DFT results

- NiTi2Te4 in P2/c, #13: DFT-r2SCAN magnetic moment per atom 0.02 μ_B/atom
- Co3TeO6 in R3, #146: r2SCAN+U+rVV10 (remark: the magnetic order is undecided) magnetic moment per atom 0.00 μ_B/atom
- SrIn2Se2S2 in Cccm, #66: HSEsol magnetic moment per atom 0.00 μ_B/atom
- NaHfPd6 in P4/mmm: DFT-r2SCAN magnetic moment per atom 0.00 μ_B/atom
- Cs2CaI4 in I4/mmm, #139: DFT-r2SCAN magnetic moment per atom 0.00 μ_B/atom
- Mg2Ti3Pt23 in Pmmm, #47: DFT-r2SCAN magnetic moment per atom 0.00 μ_B/atom
- Sr24MnNbW6N32 in P1, #1: r2SCANh magnetic moment per atom 0.00 μ_B/atom
- Sn4B2O11 in P-1, #2: DFT-r2SCAN magnetic moment per atom 0.00 μ_B/atom
- Cu2BeTiTe4 in P-42m, #111: DFT-HSE06 magnetic moment per atom 0.00 μ_B/atom
- Rb3ScBr6 in P21/c: r2SCAN+rVV10 magnetic moment per atom 0.00 μ_B/atom
- Pb16HgZr15O48 in R3, #146: DFT-HSE06 magnetic moment per atom 0.00 μ_B/atom
- HfAl2Ge in I4/mmm, #139: DFT-r2SCAN magnetic moment per atom 0.00 μ_B/atom
- Y5Co4Al3 in Pmc21, #26: DFT-r2SCAN magnetic moment per atom 0.00 μ_B/atom
- PtIrSe2IF in P-1, #2: rev-vdW-DF2 magnetic moment per atom 0.00 μ_B/atom
- YIr3 in Pm-3m: DFT-r2SCAN magnetic moment per atom 0.00 μ_B/atom
- Ag16Cd7PdGe8S32 in P1, #1: r2SCANh (remark: the magnetic order is undecided) magnetic moment per atom 0.03 μ_B/atom
- Sn3I4Br2 in Fdd2, #43: DFT-r2SCAN magnetic moment per atom 0.00 μ_B/atom
- K2CdSiO4 in I-4, #82: DFT-r2SCAN magnetic moment per atom 0.00 μ_B/atom
- Ba2AsF in I-42d, #122: HSE06+D3 magnetic moment per atom 0.00 μ_B/atom
- Re2B3 in P63/mmc, #194: DFT-r2SCAN magnetic moment per atom 0.00 μ_B/atom
- ZnFe2(SeO4)4 in P-1, #2: r2SCAN+U (remark: the magnetic order is undecided) magnetic moment per atom 0.00 μ_B/atom
- Tl2SrO2 in P63mc, #186: rev-vdW-DF2 magnetic moment per atom 0.00 μ_B/atom
- Y11GaW12O48 in P1, #1: r2SCAN+U (remark: the magnetic order is undecided) magnetic moment per atom 0.17 μ_B/atom
- Y3As2Se in Immm, #71: DFT-r2SCAN magnetic moment per atom 0.00 μ_B/atom